The etch step (*Ge)GeF3 + HF(g) → *GeH + GeF4(g) (HF breaking the last Ge-Ge back bond; once the site has reacted with 2 F2) on Si$_{0.5}$Ge$_{0.5}$(100)-(2×1) with its dimer atoms each bearing one F (1.22 nm² surface cell) was studied in r2SCAN+rVV10 (remark: one random arrangement of the alloy), where its interatomic Ge-F distance in the activated complex (bond made by the reaction) equals 1.90 angstrom, its interatomic Ge-H distance in the activated complex (bond made by the reaction) equals 1.80 angstrom, its F-H separation at the saddle point (bond broken in the reaction) equals 1.24 angstrom, its Ge-Ge distance at the transition state, a bond that the reaction breaks equals 2.79 angstrom and its ν$_{imag}$ of the transition state (lower bound) equals 984 1/cm.
The etch step (*Ge)2(*GeH)GeH + HF(g) + H2O(g) → (*Ge)2GeHF + *GeH2 + H2O(g) (HF breaking the Ge-Ge dimer bond, with H2O as the proton's relay) on H-terminated Ge(100)-(2×1) (one H per dimer atom) (1.28 nm² surface cell) was studied in r2SCAN+rVV10, where its Ge-F distance at the transition state (a bond that the reaction forms) equals 2.01 Å, its O-H distance at the transition state (a bond that the reaction forms) equals 1.23 Å, its Ge-H distance at the transition state (a bond that the reaction forms) equals 2.58 Å, its scissile F–H bond length in the transition structure equals 1.12 angstrom, its scissile O–H bond length in the transition structure equals 0.98 angstrom and its TS bond distance of the Ge–Ge bond cleaved in the reaction equals 3.39 angstrom.
Within r2SCAN+rVV10, the etch step (*Si)GeH3 + HF(g) + H2O(g) → *SiH + GeH3F(g) + H2O(g) (HF breaking the last Ge-Si back bond, with H2O as the proton's relay) on Si(111), with one H on each top Si atom (1.15 nm² cell) (remark: the saddle covers only part of the step) is found to have a Ge-F distance at the transition state (a bond that the reaction forms) of 1.90 Å, a O-H distance at the transition state (a bond that the reaction forms) of 1.10 Å, a Si-H distance at the transition state (a bond that the reaction forms) of 3.57 Å, a scissile F–H bond length in the transition structure of 1.27 angstrom, a scissile O–H bond length in the transition structure of 0.99 angstrom and a scissile Ge–Si bond length in the transition structure of 2.99 angstrom.